compound & symmetry & case & functional & largest atomic spin magnetic moment [Bohr magnetons] \\
\hline
Sr$_3$LaRuZnO$_8$ & No. 38 & +1.6% biaxial strain in the (100) plane & TM & 1.916 \\
MgMn$_2$GeO$_6$ & No. 146 & - & M06-SX & 4.573 \\